Formula, Symmetry, Case, Theory, Remark, Result
rock-salt titanium nitride, Fm-3m, W on the Ti site (W(Ti)), RPBE, not checked against measurements, triply degenerate eigenvalue of the elastic dipole tensor (> 0 for dilatation of the crystal) 1.8 eV
carbon (C), Fd-3m, "Re substitutional (Re(C)), ground-state structure at each charge state q", DFT (r2SCAN), -, "diagonal component of the isotropic elastic dipole tensor, P_11 = P_22 = P_33 (charge state -1, E_F at VBM, positive for lattice expansion) 42.2 eV"